First-principles data

Within r2SCAN+rVV10, the reaction TaCl5 → TaCl4* + Cl* at a full inhibitor layer of butanethiol (bound by BuSH → C4H9S* + ½ H2; 6.1 per nm²) on bare tungsten(110) (1.48 nm² supercell) (remark: an unconfirmed saddle; the inhibitors move aside, over an unknown barrier) is found to have a length of the reacting Ta–Cl bond in the transition-state structure of 2.92 Å, a length of the reacting Ta–W bond in the transition-state structure of 2.86 Å and a length of the reacting Cl–W bond in the transition-state structure of 2.57 Å.